DFT results

Crystal; System; Method; Remark; Result
outward diffusion of F at the Si-terminated NiSi2(111) surface; 2.0 F atoms/nm², from its most stable site up to 2.58 Å deep to that on the surface; BEEF-vdW + harmonic transition-state theory on rescaled rev-vdW-DF2 geometries and vibrations; "not checked against measurements; a whole plane shifted sideways, so it may depend on the slab's size; a lower route may have been missed"; "rate constant at 200 °C expressed as log₁₀(k/s⁻¹) 4.9; rate constant at 300 °C expressed as log₁₀(k/s⁻¹) 6.3; rate constant at 400 °C expressed as log₁₀(k/s⁻¹) 7.3"
migration of the N atom from a deeper site toward the Si-terminated (10-12) surface of TaSi2; 1.0 N atoms/nm², from the lowest-energy site at a depth of 2.15–4.3 Å to the lowest-energy site within 2.15 Å below the surface; r2SCAN+rVV10 + harmonic transition-state theory on rescaled rev-vdW-DF2 geometries and vibrations; "not checked against measurements; rough, as the saddle is mainly a motion of other atoms; the saddle leads to a state with a displaced host atom"; "rate constant at 200 °C expressed as log₁₀(k/s⁻¹) 8.3; rate constant at 300 °C expressed as log₁₀(k/s⁻¹) 9.1; rate constant at 400 °C expressed as log₁₀(k/s⁻¹) 9.7"
amorphous phase of Na2Si2O5; reaction Na-O + H2O → Na-OH + H-O of one molecule with one Na-O bond, at one 2.48 Å bond chosen for a low-lying TS, where the attacked Na has 4 O neighbors and the leaving O has 1 Si and 3 Na, at 96°, 120° and 121° to the bond; transition-state theory on r2SCAN+rVV10; "not checked against measurements; a learned potential made the glass; other bonds change too; may be several orders of magnitude too high; the search is unsure in glasses with a metal; leaves out any barrier to the bond's final parting; no tunnelling or back reaction"; log₁₀ k (k in s⁻¹, from the reactant complex, 25 °C) 4.0
gas-phase reaction Ti(N(CH3)2)2Cl2 → TiH(N(CH3)2)Cl2 + CH3NCH2; -; transition-state theory on CCSD(T)//PBE0-D3(BJ) with Lindemann falloff; "the same calculation in ωB97M-V missed its lab check on main-group rates; the saddle lies below the separated products"; log10 of the pressure-dependent rate constant in s⁻¹ at 300 °C and 100 Pa of N2 -5.9
outdiffusion of atomic sulfur at the aluminum/scandium-terminated Al3Sc(111) surface; 1.1 S atoms/nm², from the lowest-energy site at a depth of 2.15–4.3 Å to the lowest-energy site within 2.15 Å below the surface; r2SCAN+rVV10 + harmonic transition-state theory on rescaled rev-vdW-DF2 geometries and vibrations; "not checked against measurements; metastable, as a structure with a displaced host atom lies over 1 eV lower; the saddle leads to a state with a displaced host atom"; "rate constant at 200 °C expressed as log₁₀(k/s⁻¹) 9.9; rate constant at 300 °C expressed as log₁₀(k/s⁻¹) 10.4; rate constant at 400 °C expressed as log₁₀(k/s⁻¹) 10.8"
a-SiN:H with 20 at.% H (Si44N62H26 model); reaction Si-N + NH3 → Si-NH2 + H-N of one molecule with one Si-N bond, single typical site: bond length 1.75 Å, Si under attack with 4 N neighbors, departing N with 3 Si neighbors and angles to the bond of 116° and 125°; transition-state theory on r2SCAN+rVV10; "not checked against measurements; the glass is a bond-switching model; may be several orders of magnitude too high; the attacked bond doesn't fully break; no tunnelling or back reaction"; "log₁₀ k (k in s⁻¹, from the reactant complex, 25 °C) -38.4; log10(r/s⁻¹) for the per-bond rate r at 25 °C and an equilibrium gas pressure of 1 bar -43.7"
amorphous Si2N2O; reaction Si-O + HF → Si-F + H-O of one molecule with one Si-O bond, at one 1.61 Å bond picked as typical, with the attacked Si bonded to 3 O and 1 N, and the leaving O to 2 Si at an angle of 122° to the bond; transition-state theory on r2SCAN+rVV10; "not checked against measurements; a learned potential made the glass; other bonds change too; may be several orders of magnitude too high; the highest of 2 saddles; the attacked bond doesn't fully break; no tunnelling or back reaction"; "log₁₀ k (k in s⁻¹, from the reactant complex, 25 °C) -15.9; log10(r/s⁻¹) for the per-bond rate r at 25 °C and an equilibrium gas pressure of 1 bar -16.9"
gas-phase reaction cyclo[C(CH2CH3)(SiI3)CHCHCHCH] → cyclo[C(CHCH3)CHCHCHCH] + SiHI3; -; transition-state theory on CCSD(T)//PBE0-D3(BJ) with Lindemann falloff; the same calculation in ωB97M-V missed its lab check on main-group rates; log10 of the pressure-dependent rate constant in s⁻¹ at 300 °C and 100 Pa of N2 -13.6
migration of the F atom from a deeper site toward the Si-terminated (111) surface of CoSi2; 2 F adatoms per cell (4.0 nm⁻²), the most weakly bound one resurfacing from its preferred site at most 2.58 Å deep to its preferred surface site while the rest remain adsorbed; RPBE + harmonic transition-state theory on rescaled rev-vdW-DF2 geometries and vibrations; "not checked against measurements; the thin clean slab is slightly more stable with its upper planes slid; metastable, as a structure with a displaced host atom lies lower"; "rate constant at 200 °C expressed as log₁₀(k/s⁻¹) 3.0; rate constant at 300 °C expressed as log₁₀(k/s⁻¹) 4.7; rate constant at 400 °C expressed as log₁₀(k/s⁻¹) 6.0"
inward diffusion of O at the Si-terminated MnP-type RhSi(011) surface; axes b < a < c, 1.3 O atoms/nm², from its most stable site on the surface to that up to 2.15 Å deep; RPBE + harmonic transition-state theory on rescaled rev-vdW-DF2 geometries and vibrations; not checked against measurements; "rate constant at 200 °C expressed as log₁₀(k/s⁻¹) -17.1; rate constant at 300 °C expressed as log₁₀(k/s⁻¹) -12.0; rate constant at 400 °C expressed as log₁₀(k/s⁻¹) -8.3"
outward carbon transport at the (100)-oriented iridium surface; C coverage 1.7 nm⁻², lowest-energy subsurface site (depth ≤ 2.15 Å) → lowest-energy adsorption site; r2SCAN+rVV10 + harmonic transition-state theory on rescaled rev-vdW-DF2 geometries and vibrations; the real surface reconstructs, unlike this one; "rate constant at 200 °C expressed as log₁₀(k/s⁻¹) 12.4; rate constant at 300 °C expressed as log₁₀(k/s⁻¹) 12.5; rate constant at 400 °C expressed as log₁₀(k/s⁻¹) 12.6"
inward diffusion of H at the Ru(0001) surface; 1.7 H atoms/nm², from its most stable site up to 2.15 Å deep to that 2.15 to 4.3 Å deep, no tunneling; BEEF-vdW + harmonic transition-state theory on rescaled rev-vdW-DF2 geometries and vibrations; -; "rate constant at 200 °C expressed as log₁₀(k/s⁻¹) 6.4; rate constant at 300 °C expressed as log₁₀(k/s⁻¹) 7.5; rate constant at 400 °C expressed as log₁₀(k/s⁻¹) 8.4"
outward nitrogen transport at the (110)-oriented molybdenum surface; 3 N adatoms per cell (5.3 nm⁻²), the most weakly bound one resurfacing from its preferred site at most 2.15 Å deep to its preferred surface site while the rest remain adsorbed; r2SCAN+rVV10 + harmonic transition-state theory on rescaled rev-vdW-DF2 geometries and vibrations; not checked against measurements; "rate constant at 200 °C expressed as log₁₀(k/s⁻¹) 4.1; rate constant at 300 °C expressed as log₁₀(k/s⁻¹) 5.7; rate constant at 400 °C expressed as log₁₀(k/s⁻¹) 6.8"
hydrogenated amorphous silicon carbonitride (SiCN:H) with 39% H (modelled as Si36N22C28H54); reaction Si-C + HCl → Si-Cl + H-C of one molecule with one Si-C bond, at one 1.85 Å bond picked as typical, with the attacked Si bonded to 1 H, 1 N and 2 C, and the leaving C to 1 H and 3 Si at angles of 106°, 110° and 116° to the bond; transition-state theory on r2SCAN+rVV10; "not checked against measurements; the glass is a bond-switching model; may be several orders of magnitude too high; the highest of 2 saddles; rough, as the saddle's unstable mode wasn't resolved; no tunnelling or back reaction"; "log₁₀ k (k in s⁻¹, from the reactant complex, 25 °C) -26.6; log10(r/s⁻¹) for the per-bond rate r at 25 °C and an equilibrium gas pressure of 1 bar -30.4"
gas-phase reaction Al(CH3)BrCl → AlCl + CH3Br; -; transition-state theory on ωB97M-V//PBE0-D3(BJ) with Lindemann falloff; "this method missed its lab check on main-group rates; the program warned about an electronic state"; log10 of the pressure-dependent rate constant in s⁻¹ at 300 °C and 100 Pa of N2 -25.0
gas-phase reaction Al(N(CH3)2)2(hfac) → Al(CH3NCH2)(hfac) + HN(CH3)2; hfac: hexafluoroacetylacetonate; transition-state theory on PBE0-D3(BJ) with Lindemann falloff; "the same calculation in ωB97M-V missed its lab check on main-group rates; the saddle lies below the separated products"; log10 of the pressure-dependent rate constant in s⁻¹ at 300 °C and 100 Pa of N2 -7.5
gas-phase reaction SiH3OCH(CH2N(CH3)2)(CH3) → CH3N(CH3)CH2C(CH3)O + SiH4; -; transition-state theory on PBE0-D3(BJ) with Lindemann falloff; the same calculation in ωB97M-V missed its lab check on main-group rates; log10 of the pressure-dependent rate constant in s⁻¹ at 300 °C and 100 Pa of N2 -9.5
organosilicate glass (SiCOH) with CH2 as a quarter of its bridges (modelled as Si32C16O48H32); reaction Si-C + NH3 → Si-NH2 + H-C of one molecule with one Si-C bond, at one 1.88 Å bond picked for a low transition state, with the attacked Si bonded to 1 O and 3 C, and the leaving C to 2 H and 2 Si at angles of 103°, 112° and 120° to the bond; transition-state theory on r2SCAN+rVV10; "not checked against measurements; the glass is a bond-switching model; may be several orders of magnitude too high; no tunnelling or back reaction"; "log₁₀ k (k in s⁻¹, from the reactant complex, 25 °C) 1.7; log10(r/s⁻¹) for the per-bond rate r at 25 °C and an equilibrium gas pressure of 1 bar -21.5"
outward diffusion of F at the Si-terminated C54-TiSi2(111) surface; axes a < b < c, the most weakly bound atom of an adsorbed layer of 4.4 F atoms/nm² (3 per cell), with the others left on the surface, from its most stable site 2.15 to 4.3 Å deep to that up to 2.15 Å deep; BEEF-vdW + harmonic transition-state theory on rescaled rev-vdW-DF2 geometries and vibrations; "not checked against measurements; the clean surface is partly reconstructed; a lower route may have been missed"; "rate constant at 200 °C expressed as log₁₀(k/s⁻¹) 9.6; rate constant at 300 °C expressed as log₁₀(k/s⁻¹) 10.1; rate constant at 400 °C expressed as log₁₀(k/s⁻¹) 10.5"
Si30C10O55H30 model of organosilicate glass (SiCOH) with a methyl-to-silicon ratio of 1:3; reaction Si-CH3 + HCl → Si-Cl + CH4 of one molecule with one Si-CH3 bond, one bond chosen for product stability, 1.84 Å long, coordination 3 O + 1 C at the attacked Si and 3 H + 1 Si at the leaving C, angles to the bond at that C 111°, 111°, 111°; transition-state theory on r2SCAN+rVV10; "not checked against measurements; the glass is a bond-switching model; may be several orders of magnitude too high; no tunnelling or back reaction"; "log₁₀ k (k in s⁻¹, from the reactant complex, 25 °C) -25.2; log10(r/s⁻¹) for the per-bond rate r at 25 °C and an equilibrium gas pressure of 1 bar -25.7"
migration of the C atom from a deeper site toward the Si-terminated (011) surface of IrSi; axes b < a < c, 1.3 C atoms/nm², from its most stable site 2.15 to 4.3 Å deep to that up to 2.15 Å deep; RPBE + harmonic transition-state theory on rescaled rev-vdW-DF2 geometries and vibrations; "not checked against measurements; a whole plane shifted sideways, so it may depend on the slab's size"; "rate constant at 200 °C expressed as log₁₀(k/s⁻¹) -2.6; rate constant at 300 °C expressed as log₁₀(k/s⁻¹) 0.2; rate constant at 400 °C expressed as log₁₀(k/s⁻¹) 2.1"
inward transport of nitrogen atoms at the (111)-oriented rhodium surface; 10.6 at./nm² of adsorbed N (6 per simulation cell), weakest-bound atom migrating from the shallower (≤ 2.15 Å) to the deeper (2.15–4.3 Å) subsurface region, most stable site in each, others as surface spectators; rev-vdW-DF2 + harmonic transition-state theory; not checked against measurements; "rate constant at 200 °C expressed as log₁₀(k/s⁻¹) -3.3; rate constant at 300 °C expressed as log₁₀(k/s⁻¹) -0.4; rate constant at 400 °C expressed as log₁₀(k/s⁻¹) 1.6"
outdiffusion of atomic fluorine at the aluminum/cobalt-terminated CoAl(110) surface; F coverage 1.5 nm⁻², lowest-energy subsurface site (depth ≤ 2.15 Å) → lowest-energy adsorption site; RPBE + harmonic transition-state theory on rescaled rev-vdW-DF2 geometries and vibrations; not checked against measurements; "rate constant at 200 °C expressed as log₁₀(k/s⁻¹) 12.7; rate constant at 300 °C expressed as log₁₀(k/s⁻¹) 12.8; rate constant at 400 °C expressed as log₁₀(k/s⁻¹) 12.8"
gas-phase reaction CH3F → CHF + H2; -; transition-state theory on r2SCAN-D4//ωB97M-V with Lindemann falloff; the same calculation in ωB97M-V missed its lab check on main-group rates; log10 of the pressure-dependent rate constant in s⁻¹ at 300 °C and 100 Pa of N2 -23.4